Relaxed structures from a DFT study of these cases:
- interstitial F in Ti2CN (I41/amd); F takes a site of N and pushes that atom out
- a neutral C vacancy in Ti2CN (I41/amd); reconstructed, with one N atom moved from its own site to a site of C
- F trapped at a vacancy of C in Ti2CN (I41/amd)
- a neutral N vacancy in Ti2CN (I41/amd)
- F trapped at a vacancy of N in Ti2CN (I41/amd)
- a neutral Ti vacancy in Ti2CN (I41/amd)
- F trapped at a vacancy of Ti in Ti2CN (I41/amd)
- F migration by the interstitial mechanism in Ti2CN (I41/amd); at rest F takes a site of N and pushes that atom out

They can include metastable forms, forms that only their symmetry keeps from distorting, and reference structures, such as a clean host or a free molecule. Many lattices were held, and may come from another functional. Learned potentials proposed many of the starting structures, and made any amorphous part.

A supercell (32 C, 1 F, 32 N and 64 Ti atoms), relaxed in r2SCAN:
129
Lattice="-8.5547 -8.5547 0 8.5547 -8.5547 0 0 8.5547 8.5935" pbc="T T T"
N -2.134 -14.966 0.006
Ti 0 -14.978 0.027
C 0.015 -12.82 0.03
Ti -4.268 -10.688 0.029
Ti -0.011 -10.67 0.01
Ti 4.288 -10.686 0.015
N 6.414 -10.689 0.002
C 4.278 -8.553 0.001
C 8.552 -8.548 0.004
Ti -4.266 -6.428 0.014
N -2.139 -6.417 0
Ti -0.007 -6.422 0.026
N 2.144 -6.418 0.001
Ti 4.288 -6.421 0.027
C 0 -4.274 0.001
C 4.285 -4.279 0.011
Ti -0.009 -2.12 0.023
N 2.141 -2.137 0.004
N -6.324 -4.372 2.033
Ti 0.088 -12.778 2.069
Ti 2.141 -10.67 2.125
C 4.283 -10.695 2.137
C -0.084 -10.603 2.062
Ti -4.272 -8.556 2.105
Ti 4.284 -8.554 2.106
N 6.415 -8.557 2.142
N -2.154 -8.535 2.138
Ti -0.015 -8.539 2.094
N 2.139 -8.545 2.135
C -4.262 -6.43 2.138
C -0.001 -6.4 2.143
C 4.278 -6.416 2.147
Ti -4.268 -4.289 2.086
N -2.125 -4.276 2.144
Ti 0.005 -4.269 2.125
N 2.137 -4.276 2.144
Ti 4.255 -4.282 2.107
C -0.001 -2.141 2.145
C 4.269 -2.14 2.146
Ti -0.007 -0.008 2.103
N 2.142 -0.011 2.141
Ti -2.133 -10.705 2.174
C -8.548 -6.395 2.17
Ti -6.41 -6.426 2.166
Ti -2.135 -6.412 2.166
Ti 2.138 -6.425 2.164
Ti 6.428 -6.394 2.192
N 6.436 -4.276 2.178
Ti -2.138 -2.138 2.162
Ti 2.133 -2.131 2.159
N 1.268 -11.552 3.716
Ti -0.131 -10.42 4.332
N 4.271 -8.564 4.292
Ti -2.2 -8.518 4.317
N -0.019 -8.479 4.296
Ti 2.167 -8.522 4.323
Ti -4.243 -6.472 4.268
Ti 4.258 -6.459 4.272
C -2.133 -6.406 4.3
Ti 0.003 -6.408 4.271
C 2.132 -6.409 4.292
N -4.211 -4.295 4.312
Ti -2.131 -4.274 4.32
N 0.002 -4.272 4.3
Ti 2.141 -4.28 4.312
N 4.248 -4.281 4.303
Ti 6.216 -4.29 4.324
C -6.399 -2.116 4.317
Ti -4.24 -2.109 4.264
C -2.134 -2.144 4.293
Ti -0.001 -2.128 4.265
C 2.131 -2.147 4.295
Ti 4.249 -2.105 4.272
C 6.391 -2.143 4.307
Ti -2.177 -0.013 4.318
N -0.004 -0.026 4.289
Ti 2.168 -0.018 4.319
N 4.27 -0.008 4.295
Ti -0.007 1.947 4.277
C -2.155 2.124 4.3
C 2.136 2.121 4.305
Ti -6.155 -4.397 4.361
F -0.261 4.023 4.426
Ti -2.138 -6.412 6.429
Ti 2.144 -6.418 6.426
C -6.411 -4.286 6.435
C 2.134 -4.277 6.437
C 6.403 -4.28 6.447
Ti -2.138 -2.137 6.427
N -0.001 -2.139 6.444
Ti 2.143 -2.135 6.416
N 4.268 -2.136 6.448
Ti 6.396 -2.148 6.424
N 8.546 -2.149 6.425
C -2.142 -0.006 6.445
C 2.139 -0.005 6.445
N -4.285 2.133 6.447
Ti -2.145 2.136 6.416
N -0.006 2.141 6.441
Ti 2.129 2.13 6.428
Ti -0.005 -8.515 6.499
N 0.002 -6.403 6.457
Ti -4.247 -4.287 6.509
C -2.125 -4.275 6.455
Ti 0.003 -4.278 6.465
Ti 4.257 -4.284 6.488
Ti -6.39 -2.128 6.486
N -4.274 -2.142 6.452
C -6.417 0.002 6.451
Ti -4.277 0 6.483
Ti -0.005 -0.015 6.483
Ti 4.277 0.007 6.487
C 6.409 0.01 6.452
N 4.29 2.133 6.458
Ti -0.001 4.28 6.579
Ti -2.139 -4.28 8.585
Ti 2.163 -4.294 8.557
N -2.144 -2.137 8.588
N 2.15 -2.128 8.587
Ti -6.41 0.008 8.573
C -4.276 -0.002 8.592
Ti -2.148 0.009 8.563
C -0.004 0.013 8.58
Ti 2.144 0.016 8.563
Ti 6.413 0.01 8.573
N -6.411 2.131 8.584
C -4.267 4.273 8.58
Ti -2.15 4.272 8.577
Ti 2.156 4.267 8.588

A supercell (32 C, 1 F, 32 N and 64 Ti atoms), relaxed in r2SCAN:
129
Lattice="-8.5547 -8.5547 0 8.5547 -8.5547 0 0 8.5547 8.5935" pbc="T T T"
N -2.132 -14.966 0.001
Ti 0.016 -14.955 0.041
C 0.016 -12.829 0.02
Ti -4.265 -10.691 0.026
Ti -0.016 -10.696 0.021
Ti 4.297 -10.701 0.009
Ti -4.279 -6.419 0.022
Ti -0.015 -6.411 0.028
N 2.141 -6.406 0.003
Ti 4.297 -6.41 0.027
C -0.001 -4.276 0.011
Ti 2.137 -4.271 0.001
C 4.282 -4.274 0.012
Ti -0.016 -2.135 0.021
N 2.135 -2.145 0.004
F -6.291 -4.544 1.907
Ti 2.18 -10.418 1.991
C 4.263 -10.701 2.133
C -0.08 -10.614 2.058
Ti -4.243 -8.572 2.122
N -2.148 -8.546 2.146
Ti -0.049 -8.54 2.116
N 2.145 -8.479 2.134
Ti 4.333 -8.525 2.115
N 6.424 -8.548 2.143
C -4.278 -6.424 2.143
C -0.005 -6.403 2.147
Ti -4.119 -4.28 2.116
N -2.138 -4.277 2.142
Ti -0.014 -4.27 2.133
N 2.139 -4.273 2.149
Ti 4.283 -4.276 2.131
C -0.001 -2.14 2.145
C 4.273 -2.143 2.146
Ti -0.037 -0.012 2.123
N -2.112 -12.822 2.156
Ti -0.117 -12.786 2.186
Ti -2.147 -10.661 2.175
Ti -6.413 -6.616 2.166
C -8.534 -6.395 2.153
Ti -2.131 -6.442 2.171
Ti 2.138 -6.41 2.174
C 4.285 -6.404 2.151
Ti 6.42 -6.432 2.175
Ti -2.128 -2.11 2.161
Ti 2.128 -2.132 2.168
N 2.137 -0.03 2.15
N 1.593 -11.524 3.408
Ti -0.025 -10.676 4.282
Ti -2.149 -8.548 4.333
N -0.008 -8.545 4.299
Ti 2.144 -8.517 4.338
Ti -4.277 -6.433 4.258
C -2.139 -6.417 4.301
Ti -0.007 -6.419 4.274
C 2.134 -6.408 4.293
Ti 4.281 -6.419 4.273
N -4.302 -4.288 4.291
Ti -2.129 -4.284 4.335
N -0.004 -4.278 4.298
Ti 2.133 -4.28 4.31
N 4.269 -4.279 4.296
C 2.139 -2.151 4.29
C -6.403 -2.11 4.337
Ti -4.226 -2.122 4.265
C -2.139 -2.139 4.296
Ti -0.007 -2.134 4.272
Ti 4.266 -2.134 4.275
C 6.403 -2.134 4.308
N -4.269 0.003 4.293
Ti -2.135 0.001 4.333
N -0.005 -0.013 4.301
Ti 2.138 -0.024 4.34
N 4.28 -0.011 4.3
C -2.146 2.129 4.301
Ti -0.003 2.131 4.276
C 2.145 2.11 4.296
Ti 6.401 -4.291 4.351
N -0.098 4.182 4.386
Ti -6.372 -4.402 4.523
C -2.137 -8.553 6.444
C 2.138 -8.56 6.439
Ti -2.139 -6.418 6.422
N -0.003 -6.415 6.447
Ti 2.141 -6.436 6.412
C -2.134 -4.278 6.449
Ti -0.019 -4.282 6.449
C 2.137 -4.279 6.419
Ti 4.292 -4.283 6.447
N -4.272 -2.141 6.446
Ti -2.139 -2.135 6.42
N -0.005 -2.139 6.436
Ti 2.14 -2.123 6.407
N 4.279 -2.138 6.437
Ti 6.408 -2.133 6.426
C -2.14 -0.003 6.444
C 2.138 -0.006 6.44
N -4.277 2.133 6.44
Ti -2.149 2.125 6.428
Ti -0.009 -8.55 6.467
Ti -4.254 -4.284 6.497
Ti -6.412 -2.121 6.466
N 8.542 -2.136 6.452
Ti -4.272 -0.001 6.466
Ti -0.01 0.001 6.467
Ti 4.287 0.006 6.469
N -0.01 2.124 6.464
Ti 2.138 2.098 6.468
N 4.287 2.133 6.458
C -2.148 4.274 6.454
Ti -0.024 4.264 6.475
C 2.144 4.262 6.506
Ti 2.145 -4.288 8.422
Ti -6.415 -0.016 8.546
Ti -2.146 0.006 8.55
Ti 2.138 0.055 8.528
C -0.002 -8.552 8.592
N 2.142 -6.423 8.582
Ti -2.133 -4.278 8.561
N -2.148 -2.137 8.583
N 2.149 -2.141 8.571
N 6.422 -2.133 8.587
C -4.277 -0.006 8.589
C -0.008 0.016 8.577
C 4.286 0.012 8.585
Ti 6.421 0.012 8.556
N -2.137 2.136 8.59
C -4.27 4.273 8.587
Ti -2.13 4.269 8.552

A supercell (32 C, 1 F, 32 N and 64 Ti atoms), relaxed in r2SCAN:
129
Lattice="-8.5547 -8.5547 0 8.5547 -8.5547 0 0 8.5547 8.5935" pbc="T T T"
Ti -0.019 -14.973 0.016
Ti -4.237 -10.695 0.034
N -2.136 -10.694 0.005
C -4.276 -8.554 0
Ti -6.41 -8.511 0
Ti -4.26 -6.417 0.021
Ti -0.017 -6.412 0.018
Ti 4.301 -6.41 0.015
N 6.415 -6.417 0.001
C -0.002 -4.282 0.015
Ti 2.143 -4.321 0.004
C 4.28 -4.277 0.004
N -2.131 -2.139 0.004
Ti -0.037 -2.142 0.032
N 2.14 -2.138 0.024
C -0.002 0.001 0.011
Ti 2.267 -10.743 1.857
Ti -0.026 -12.891 2.135
C -0.036 -10.72 2.072
N -6.414 -8.553 2.147
N -2.14 -8.551 2.149
Ti -4.271 -8.544 2.123
Ti 0 -8.546 2.121
N 2.227 -8.469 2.071
Ti 4.28 -8.55 2.121
C -4.277 -6.416 2.145
C -0.008 -6.412 2.143
Ti 2.148 -6.404 2.138
C 4.283 -6.411 2.145
Ti -4.263 -4.279 2.13
N -2.129 -4.278 2.144
Ti -0.009 -4.274 2.124
Ti 4.285 -4.286 2.124
N 6.403 -4.287 2.145
C -4.26 -2.144 2.147
Ti -2.113 -2.14 2.14
N -2.126 0 2.144
Ti -0.006 0.009 2.126
C -0.002 2.13 2.143
N 2.149 -12.795 2.155
Ti -2.18 -10.696 2.16
Ti -6.41 -6.429 2.152
Ti -2.142 -6.411 2.175
Ti 6.412 -6.423 2.174
N 2.138 -4.272 2.151
C 0.008 -2.14 2.154
Ti 2.139 -2.135 2.154
C 4.27 -2.136 2.155
N 0.845 -10.206 2.99
N 4.251 -8.588 4.288
Ti -2.15 -8.521 4.34
Ti 2.065 -8.453 4.276
Ti -4.266 -6.42 4.272
C -2.151 -6.406 4.301
Ti -0.031 -6.397 4.286
C 2.127 -6.443 4.287
Ti 4.282 -6.426 4.268
Ti -6.429 -4.404 4.321
C -8.549 -4.262 4.309
N -4.274 -4.258 4.296
Ti -2.119 -4.294 4.327
N 0.004 -4.27 4.295
Ti 2.133 -4.291 4.317
N 4.254 -4.282 4.292
Ti 6.38 -4.311 4.327
Ti -4.103 -2.138 4.261
C -2.118 -2.137 4.293
Ti 0.006 -2.138 4.274
C 2.137 -2.14 4.291
Ti 4.26 -2.136 4.269
C 6.363 -2.14 4.311
Ti -2.115 0.016 4.327
N 0.002 -0.012 4.298
Ti 2.132 0.014 4.316
N 4.265 0.002 4.294
C -2.152 2.125 4.3
Ti -0.018 2.126 4.289
C 2.14 2.139 4.297
N -0.065 -8.46 4.393
Ti -0.213 -10.749 4.468
F -6.169 -2.224 4.585
C 2.131 -8.58 6.421
Ti -2.154 -6.407 6.429
Ti 2.14 -6.426 6.438
C -2.137 -4.275 6.446
C 2.135 -4.285 6.431
Ti -2.125 -2.142 6.445
N 0.006 -2.136 6.437
Ti 2.138 -2.141 6.418
N 4.266 -2.143 6.435
C -2.14 -0.002 6.445
C 2.138 0 6.431
N -4.283 2.131 6.442
Ti -2.153 2.134 6.425
Ti 2.148 2.136 6.441
N 4.275 2.14 6.445
Ti 0.001 -8.539 6.477
N -0.007 -6.409 6.458
Ti -4.28 -4.268 6.467
Ti -0.007 -4.296 6.462
Ti 4.272 -4.304 6.462
N -4.276 -2.14 6.454
Ti 6.351 -2.14 6.469
Ti -4.291 -0.014 6.455
Ti -0.004 0.018 6.466
Ti 4.271 0.019 6.466
C 6.401 0.007 6.458
N -0.006 2.127 6.458
C -2.155 4.268 6.457
Ti 0.004 4.252 6.468
C 2.143 4.281 6.453
N 0.01 6.412 6.475
Ti -6.4 -2.144 6.66
Ti 2.138 -4.335 8.539
N 2.151 -2.149 8.517
Ti -2.139 -4.299 8.568
C -0.002 -4.29 8.581
Ti -0.045 -2.15 8.559
Ti 4.343 -2.139 8.565
Ti -2.139 0.022 8.568
C 0 0.005 8.586
C 4.289 0.008 8.577
Ti 6.415 0.027 8.568
Ti 2.147 0.053 8.555
N -6.414 2.132 8.587
N -2.14 2.134 8.592
N 2.143 2.144 8.585
Ti -2.141 4.248 8.566
C -4.272 4.268 8.584

A supercell (32 C, 1 F, 32 N and 64 Ti atoms), relaxed in r2SCAN:
129
Lattice="-8.5547 -8.5547 0 8.5547 -8.5547 0 0 8.5547 8.5935" pbc="T T T"
Ti 0.003 -14.967 0.027
Ti -4.258 -10.688 0.035
Ti -0.023 -10.698 0.007
Ti 4.3 -10.698 0.006
C -4.275 -8.555 0.002
Ti -4.28 -6.412 0.028
Ti -0.019 -6.415 0.028
N 2.139 -6.405 0.007
Ti 4.296 -6.415 0.028
C -0.002 -4.275 0.015
Ti 2.139 -4.275 0.018
C 4.279 -4.275 0.015
Ti -0.019 -2.133 0.035
N 2.138 -2.146 0.033
C -0.003 0 0.002
Ti 2.139 -10.398 1.935
F -6.415 -4.518 1.917
N -2.129 -12.831 2.144
Ti -0.151 -12.834 2.122
C -0.014 -10.681 2.097
C 4.289 -10.682 2.1
Ti -4.239 -8.566 2.13
N -2.139 -8.552 2.148
N 6.417 -8.552 2.147
Ti -0.045 -8.533 2.12
N 2.139 -8.476 2.138
Ti 4.322 -8.533 2.12
C -8.545 -6.414 2.147
C -4.288 -6.414 2.147
Ti -4.128 -4.279 2.122
N -2.148 -4.276 2.144
Ti -0.02 -4.275 2.134
Ti 4.296 -4.275 2.134
Ti -0.039 -0.012 2.129
Ti -2.145 -10.661 2.17
Ti -6.416 -6.612 2.165
Ti -2.135 -6.443 2.175
C -0.005 -6.406 2.151
Ti 2.139 -6.405 2.178
C 4.282 -6.406 2.151
Ti 6.411 -6.443 2.175
N 2.138 -4.272 2.155
Ti -2.132 -2.107 2.169
C -0.006 -2.142 2.152
Ti 2.138 -2.133 2.177
C 4.283 -2.142 2.152
N 2.139 -0.026 2.157
N 2.124 -11.439 3.475
Ti 0.027 -10.716 4.235
Ti -4.3 -2.16 4.236
C -2.117 -10.694 4.299
Ti -2.13 -8.558 4.33
N -0.003 -8.541 4.298
N 4.281 -8.541 4.298
Ti -4.28 -6.424 4.265
C -2.139 -6.421 4.3
Ti -0.009 -6.413 4.275
C 2.138 -6.391 4.297
Ti 4.286 -6.413 4.275
N -4.275 -4.309 4.31
Ti -2.135 -4.284 4.339
N -0.006 -4.276 4.297
Ti 2.138 -4.272 4.306
N 4.282 -4.276 4.297
Ti 6.412 -4.284 4.339
C -2.161 -2.139 4.299
Ti -0.002 -2.133 4.276
C 2.139 -2.148 4.291
Ti 4.279 -2.134 4.276
Ti -2.147 -0.003 4.33
N -0.008 -0.014 4.301
Ti 2.139 -0.024 4.34
N 4.286 -0.014 4.301
C -2.139 2.134 4.3
Ti 0.002 2.131 4.266
C 2.139 2.104 4.295
N -0.006 4.243 4.311
Ti 2.139 -8.482 4.367
C -6.414 -2.019 4.497
Ti -6.416 -4.421 4.553
C -2.134 -8.556 6.442
Ti -2.139 -6.421 6.419
N -0.005 -6.415 6.442
Ti 2.139 -6.425 6.418
C -2.142 -4.278 6.445
Ti -0.022 -4.279 6.445
C 2.138 -4.275 6.417
Ti 4.299 -4.279 6.445
Ti -2.152 -2.137 6.415
N -0.01 -2.14 6.432
Ti 2.139 -2.123 6.403
N 4.287 -2.14 6.432
Ti 6.43 -2.137 6.415
C -2.143 -0.002 6.443
C 2.139 -0.008 6.436
N -4.272 2.14 6.442
Ti -2.139 2.133 6.42
C -2.136 4.277 6.445
Ti -0.011 -8.553 6.471
Ti -4.261 -4.282 6.497
Ti -6.416 -2.098 6.524
N -4.267 -2.138 6.468
C -6.416 0.012 6.46
Ti -4.267 0.002 6.472
Ti -0.015 0.001 6.462
Ti 4.293 0 6.462
N -0.009 2.129 6.459
Ti 2.139 2.087 6.478
N 4.286 2.129 6.459
Ti -0.017 4.272 6.496
C 2.139 4.265 6.53
N -0.01 6.416 6.468
Ti 2.139 -4.294 8.418
N 2.138 -2.148 8.547
Ti 2.139 0.064 8.514
N 2.139 -6.419 8.584
Ti -2.144 -4.283 8.552
C 0.001 -4.28 8.591
N -2.146 -2.136 8.586
N 6.422 -2.135 8.586
Ti -6.416 -0.003 8.562
Ti -2.141 0.007 8.555
C -0.009 0.012 8.58
C 4.286 0.012 8.58
Ti 6.418 0.007 8.555
N -2.138 2.137 8.591
N 6.415 2.137 8.591
C -4.279 4.275 8.591
Ti -2.134 4.272 8.552

A supercell (32 C, 1 F, 32 N and 64 Ti atoms), relaxed in r2SCAN:
129
Lattice="-8.5547 -8.5547 0 8.5547 -8.5547 0 0 8.5547 8.5935" pbc="T T T"
Ti -0.008 -14.972 0.004
Ti -4.289 -10.697 0.001
C -4.277 -8.557 0.003
C 0.007 -8.581 0.025
Ti -4.266 -6.42 0.022
N -2.135 -6.425 0.005
Ti -0.003 -6.426 0.009
Ti 4.293 -6.408 0.016
N 6.418 -6.417 0.002
C 0.003 -4.286 0.022
C 4.275 -4.276 0.001
N -2.127 -2.144 0.01
Ti 0 -2.143 0.027
N 2.133 -2.135 0.01
C 0.001 -0.001 0.015
F -0.238 -10.78 1.854
Ti 2.358 -10.752 1.978
N 2.208 -8.467 2.049
Ti -0.002 -12.963 2.144
N -2.136 -12.816 2.144
N 2.13 -12.801 2.133
Ti -4.3 -8.536 2.12
Ti 4.288 -8.524 2.105
C -8.553 -6.416 2.147
C -4.27 -6.424 2.148
C 4.289 -6.407 2.145
Ti -4.237 -4.31 2.116
Ti 0.002 -4.292 2.133
Ti 4.262 -4.295 2.12
C -4.227 -2.145 2.135
Ti 0.006 0.013 2.132
N 2.137 -0.002 2.149
Ti -2.309 -10.69 2.187
N -2.112 -8.589 2.16
Ti 0.073 -8.454 2.173
Ti -6.398 -6.428 2.166
Ti -2.145 -6.428 2.179
C 0.013 -6.445 2.158
Ti 2.169 -6.399 2.16
Ti 6.406 -6.427 2.174
N -2.127 -4.285 2.153
N 2.135 -4.272 2.151
Ti -2.123 -2.136 2.177
C 0.002 -2.141 2.154
Ti 2.135 -2.137 2.172
C 4.258 -2.137 2.153
N -2.126 -0.001 2.152
N 1.305 -10.197 3.447
C -0.006 -12.815 4.295
Ti -2.139 -8.55 4.325
Ti 2.143 -8.545 4.326
Ti -4.274 -6.418 4.274
C -2.146 -6.412 4.3
Ti -0.01 -6.404 4.309
C 2.148 -6.413 4.303
Ti 4.279 -6.411 4.273
Ti -6.411 -4.336 4.337
N -4.26 -4.287 4.295
Ti -2.141 -4.288 4.325
N -0.001 -4.272 4.293
Ti 2.144 -4.275 4.325
N 4.258 -4.278 4.3
Ti 6.409 -4.284 4.312
Ti -4.237 -2.151 4.29
C -2.132 -2.138 4.29
Ti 0 -2.139 4.291
C 2.132 -2.141 4.291
Ti 4.251 -2.143 4.306
C 6.396 -2.141 4.299
N -4.277 0.003 4.298
Ti -2.146 0.007 4.325
N -0.002 -0.011 4.299
Ti 2.144 0.007 4.322
N 4.265 0 4.303
C -2.146 2.13 4.302
Ti -0.007 2.123 4.303
C 2.145 2.128 4.3
N -0.088 -8.462 4.372
C -6.377 -2.168 4.37
Ti -0.118 -10.748 4.584
Ti -2.161 -6.411 6.431
Ti 2.154 -6.412 6.429
C -2.142 -4.278 6.442
Ti -0.007 -4.324 6.437
C 2.14 -4.284 6.437
N -4.28 -2.14 6.442
Ti -2.179 -2.143 6.412
N -0.003 -2.14 6.42
Ti 2.175 -2.142 6.413
N 4.27 -2.141 6.441
C -2.141 -0.002 6.447
Ti -0.006 0.042 6.444
C 2.141 -0.001 6.436
N -4.278 2.133 6.448
Ti -2.158 2.134 6.427
Ti 2.159 2.131 6.434
N 4.278 2.137 6.447
Ti -0.008 -8.503 6.483
N -0.004 -6.412 6.456
Ti -4.276 -4.301 6.471
Ti 4.281 -4.308 6.471
Ti -6.373 -2.147 6.483
Ti 6.352 -2.14 6.473
C -6.416 0.003 6.455
Ti -4.277 0.022 6.472
Ti 4.278 0.025 6.471
C 6.405 0.006 6.462
N -0.003 2.123 6.46
Ti -0.006 4.214 6.49
C -2.15 4.266 6.462
C 2.145 4.263 6.459
N -0.012 6.408 6.524
Ti -0.019 -2.148 8.376
Ti -2.133 -4.269 8.572
C -0.002 -4.274 8.585
Ti 2.126 -4.3 8.556
N -2.139 -2.141 8.586
N 2.128 -2.149 8.57
Ti 4.342 -2.142 8.568
Ti -6.412 0.016 8.574
Ti -2.125 -0.016 8.585
Ti 2.137 0.014 8.562
C 4.293 0.006 8.581
Ti 6.422 0.018 8.573
N -6.411 2.134 8.59
N 2.146 2.144 8.583
Ti -2.131 4.25 8.575
C -4.267 4.267 8.588
Ti 2.142 4.259 8.574

A supercell (32 C, 1 F, 32 N and 64 Ti atoms), relaxed in r2SCAN:
129
Lattice="-8.5547 -8.5547 0 8.5547 -8.5547 0 0 8.5547 8.5935" pbc="T T T"
Ti -4.312 -10.681 0.023
Ti 0.03 -10.675 0.017
N 2.145 -10.676 0
Ti 4.261 -10.693 0.031
C -4.27 -8.547 0.006
C -0.004 -8.542 0.006
C 4.286 -8.533 0.008
Ti -4.259 -6.411 0.024
Ti 0.006 -6.408 0.017
N 2.11 -6.409 0.001
Ti 4.082 -6.402 0.011
C -0.004 -4.266 0
N -2.132 -2.126 0.018
Ti 0.017 -2.135 0.05
N 2.131 -2.128 0.008
C -0.011 -16.976 0.11
Ti 6.388 -8.679 0.055
C 7.893 -7.406 1.002
C -0.011 -15.08 2.023
Ti -0.018 -12.834 2.086
N 2.137 -12.835 2.142
C -0.002 -10.701 2.149
Ti -4.282 -8.561 2.127
Ti 0.006 -8.565 2.132
Ti 4.241 -8.567 2.137
C -4.267 -6.422 2.143
C -0.007 -6.424 2.137
C 4.283 -6.425 2.132
Ti -4.273 -4.277 2.125
N -2.14 -4.292 2.147
Ti -0.002 -4.282 2.127
N 2.141 -4.285 2.149
Ti 4.303 -4.295 2.102
N 6.419 -4.327 2.118
Ti -2.141 -10.679 2.186
Ti 2.132 -10.707 2.188
N -2.134 -8.559 2.156
N 2.121 -8.56 2.155
Ti -6.383 -6.405 2.183
Ti -2.141 -6.428 2.163
Ti 2.124 -6.407 2.19
C -4.293 -2.153 2.161
C 0.012 -2.187 2.179
Ti 2.168 -2.18 2.199
Ti -2.16 -2.149 2.214
C 4.287 -2.145 2.153
N 2.155 -0.02 2.172
Ti 6.385 -6.518 2.282
Ti 0.111 -0.15 2.329
N -2.247 -0.109 2.283
Ti 0.003 -10.703 4.278
C 2.127 -10.698 4.301
N -4.267 -8.557 4.303
Ti -2.144 -8.58 4.309
N -0.001 -8.556 4.306
Ti 2.134 -8.57 4.329
Ti -4.299 -6.405 4.264
C -2.139 -6.417 4.277
Ti 0.023 -6.406 4.267
C 2.15 -6.418 4.282
Ti 4.252 -6.417 4.273
Ti -6.425 -4.271 4.313
N -4.287 -4.28 4.288
Ti -2.153 -4.258 4.3
N 0.008 -4.286 4.285
Ti 2.163 -4.271 4.318
N 4.296 -4.289 4.293
Ti 6.421 -4.254 4.318
N 8.542 -4.304 4.27
Ti -4.303 -2.16 4.286
C -2.147 -2.154 4.318
Ti 0.016 -2.187 4.309
Ti 4.289 -2.151 4.277
C 2.157 -2.147 4.306
C 6.422 -2.147 4.299
Ti -2.176 -0.057 4.346
N -4.287 -0.008 4.313
N 0.011 -0.021 4.348
Ti 2.189 -0.02 4.347
N -2.134 2.116 4.285
Ti 0.028 2.137 4.276
C 2.13 2.134 4.284
Ti -2.152 -6.4 6.28
C 2.137 -8.549 6.449
N -4.281 -6.405 6.438
N 0.005 -6.386 6.393
Ti 2.221 -6.405 6.365
C -6.429 -4.27 6.438
C -2.145 -4.263 6.435
C 2.164 -4.264 6.431
Ti -0.007 -4.232 6.437
Ti -6.428 -2.133 6.416
N -4.289 -2.131 6.446
Ti -2.153 -2.123 6.409
N 0.01 -2.123 6.446
Ti 2.166 -2.135 6.411
N 4.29 -2.132 6.446
Ti 6.422 -2.129 6.418
N -4.248 2.142 6.426
Ti -2.135 2.135 6.42
N -0.007 2.14 6.42
Ti 2.115 2.147 6.391
C -2.128 4.275 6.436
Ti -0.009 -8.541 6.462
Ti -4.286 -4.27 6.468
Ti 4.304 -4.258 6.463
N 8.55 -2.116 6.464
Ti -4.276 -0.015 6.472
C -2.139 0.009 6.456
Ti 0.002 -0.01 6.461
C 2.147 0.004 6.452
Ti 4.294 0.018 6.488
C 6.42 0.027 6.485
Ti -0.004 4.291 6.461
F -2.373 -6.212 8.411
Ti 0.317 -6.243 8.38
C -4.287 -4.268 8.585
C 0 -4.237 8.562
Ti 2.197 -4.194 8.556
Ti -2.149 -4.093 8.552
N -2.141 -2.117 8.588
Ti -6.38 -0.031 8.569
Ti -2.141 -0.01 8.578
Ti 2.121 -0.034 8.566
N -2.128 2.146 8.572
N -6.329 2.168 8.567
C -4.256 4.285 8.59
Ti -2.133 4.293 8.572
Ti 2.118 4.326 8.564
